Experimentally, unstrained ZnGeAs2 (I-42d) has a band gap of 1.15 eV. Within HSE06, chalcopyrite ZnGeAs2 in I-42d (-3% uniaxial strain along [100]) is found to have a computed smallest direct gap of 0.954 eV, a strain-induced change in total energy of 4.977 meV atom⁻¹ and a uniaxial tensile stress (negative in compression) of -2.268 GPa. cadmium mercury zinc telluride (Cd$_2$Hg$_3$Zn$_3$Te$_8$) in P3m1, No. 156 was studied in HSE06, where its computed smallest direct gap equals 0.772 eV. Within HSE06, AlGa$_3$SbAs$_3$ in Pm, No. 6 is found to have a computed smallest direct gap of 0.868 eV. Sr2CdSb2 in Cmc21 was studied in r²SCAN, where its computed smallest direct gap equals 1.060 eV. Within LDA, InHOSe in P2$_1$/m, No. 11 (at the lattice parameters of LuHOSe) (remark: doubtful: the gap is so narrow that the bands may be crossed or inverted) is found to have a computed smallest direct gap of 0.354 eV. Within SCAN0, magnesium bismuth oxide (MgBi$_4$O$_8$) in P$\bar{1}$, No. 2 is found to have a computed smallest direct gap of 2.725 eV. Al$_2$In$_2$P$_3$Sb in Pmm2, No. 25 (at the lattice parameters of In$_2$Al$_2$P$_3$As) was studied in SCAN, where its computed smallest direct gap equals 0.719 eV. As measured, Mg2Ge (Fm-3m) has a smallest direct gap of 1.6 eV (fluorite, Γ15 to Γ1 transition, from optical spectra). Within HSE06, antifluorite Mg$_2$Ge is found to have a computed smallest direct gap of 1.765 eV. Within HSE12s, aluminum vanadium oxide (AlVO$_4$) in F$\bar{4}$3m, No. 216 (under an applied pressure of 4.5 GPa) is found to have a computed smallest direct gap of 5.699 eV. Within WC, Cs$_6$OTe$_2$ in Fm$\bar{3}$m, No. 225 is found to have a computed smallest direct gap of 1.591 eV. HgLaAsO in P4/nmm, No. 129 was studied in r²SCAN, where its computed smallest direct gap equals 0.407 eV. Measurements on H2 (solid, P63/mmc) at ambient pressure find a band gap of 15.0 eV (solid molecular hydrogen). Within vdW-DF, H in Pa$\bar{3}$, No. 205 (under an applied pressure of 1 GPa) is found to have a computed smallest direct gap of 10.14 eV. cesium sodium calcium hydride (CsNaCaH$_4$) in I4mm, No. 107 was studied in PBEsol, where its computed smallest direct gap equals 2.704 eV. Al$_4$PAs$_3$ in R3m, No. 160 was studied in rSCAN, where its computed smallest direct gap equals 2.569 eV. Within GW (G0W0 from r2SCAN), B$_7$NAs$_6$ in I$\bar{4}$m2, No. 119 is found to have a computed smallest direct gap of 0.971 eV. Ba$_3$OSe$_2$ in P$\bar{3}$m1, No. 164 (at the lattice parameters of Ba$_3$OS$_2$) was studied in HSE06, where its computed smallest direct gap equals 2.856 eV.